Simulation summary

According to MACE-MPA-0 (machine-learned potential), Zn substituting for Cd (site 4 of 4) in Cd4HgSeTe4 (Cm) (1 in 12) has an energy of substitution of 0.00 eV.
According to HSE12s+SOC, a thin film exposing the (100) face of SrPd4Si4 (~8 Å thick, indexed on the ordered crystal's axes) has a calculated energy band gap of 0.00 eV.